Crystal; Case; Method; Remark; C_Q(¹⁷O) [MHz]
amorphous In-Ga-Zn oxide (In:Ga:Zn = 1:1:4); O atom (bonded to 1 In and 3 Zn at 1.96 to 2.22 Å), defect-free, quenched sample 2; LAK on r²SCAN geometries; "such values missed their lab check; a learned potential made the glass"; -2.83
a-GaZnO (Ga:Zn = 1:1); "O atom (bonded to 3 Zn; 2.57 Å from the defect) at interstitial H (charge -1; as H on metal; nearest metals Zn at 1.7 Å, Zn at 1.9 Å, Zn at 2.3 Å, Zn at 2.8 Å and Zn at 3.0 Å)"; HSE06 on r²SCAN geometries; "such values missed their lab check; a learned potential made the glass; usually not the lowest form at this charge; includes a lasting rearrangement of the glass"; 4.17